| Compound | Symmetry | Case | Theory | Remark | ΔEf [eV atom⁻¹] |
|---|---|---|---|---|---|
| TaHf₂C₂N | No. 164 | - | DFT-PBE | doubtful: it includes the strain energy of another functional's geometry | -1.2 |
| Al3P2As | I-4m2 | - | DFT-r2SCAN | - | -0.7 |
| D022 Pd₃In | - | - | DFT-r2SCAN | - | -0.5 |
| ZrInN2 | P4/nmm | 2 + 2 superlattice | DFT-PBEsol | - | -0.8 |
| ordered ScSe₀.₇₅S₀.₂₅ | No. 221 | - | DFT-PBEsol | - | -1.7 |
| Ga₃Ni₂ | No. 164 | - | DFT-PBEsol | - | -0.5 |
| WSiC2 | P-4m2 | - | DFT-r2SCAN | doubtful: it includes the strain energy of another functional's geometry | 0.2 |
| BiFeV | No. 216 | - | PET-OMat-S (machine-learned potential) | - | 0.2 |
| Cu3Au-type InPt₃ | - | - | PET-OMAD-S (machine-learned potential) | - | -0.4 |
| TaZrCN | No. 156 | - | DFT-r2SCAN | - | -1.2 |
| In2PSb | P3m1 | - | DFT-PBE | - | -0.1 |
| SnPdMgLi | No. 216 | - | DFT (LDA) | - | -0.6 |